Computed values

compound & symmetry & method & formation energy [eV per atom] \\
\hline
Ce$_2$MnIr$_2$ & C2/m, #12 & PET-OMat-S (machine-learned potential) & -0.5 \\